Calculated properties

Within r2SCAN+rVV10, PtW6Mo12Se36 [P3m1] is found to have a magnetic moment of 0.00 μB/atom.
Within PBE, the (100) surface of cubic CaPb3 [Pm-3m] is found to have a surface formation energy of 0.45 J/m^2.
The (02-21) surface of rhombohedral neodymium magnesium titanate [R-3] was studied in r2SCAN, where its surface formation energy equals 1.46 J/m^2.
Al4AsSb3 on In2PAs at +0.45% strain, anion first was studied in our DFT code (r2SCAN) (remark: positive if it keeps its carrier in the second material), where its valence-band discontinuity ΔEV equals -0.296 eV and its CBO equals 0.796 eV.
Within HSE06, delafossite silver cobaltite [R-3m] is found to have a calculated VBM–CBM gap of 2.74 eV.
Within r2SCAN+rVV10, monoclinic In3SnCl5 [Pc] is found to have a V/N of 30.5 Å³/atom.
Cl|Si3|H at −2.1% strain with 20×10¹² holes per cm² was studied in VASP (PBE, rigid bands), where its Stark shift of Eg equals 19 meV.
H at an interstitial site in rhombohedral Y3Pd2 [R-3] was studied in r2SCAN, where its binding energy (BE) of one additional H atom equals 1.02 eV, its lattice volume expansion due to a single hydrogen interstitial equals -0.5 Å^3 and its change in total magnetization of the cell upon insertion of one H atom equals 0.00 Bohr magnetons.